Al4As3F3 (010) in Cm, No. 8, 4.0 Å thin film by HSE06@PBE -> calculated electronic band gap 3.1 eV
Hf4TiC2N3 in Cm, No. 8, neutral nitrogen vacancy (site 1 of 3), 30-atom cell, μi = μi(pure element) by SevenNet-0 (machine-learned potential) -> energy of formation 3.5 eV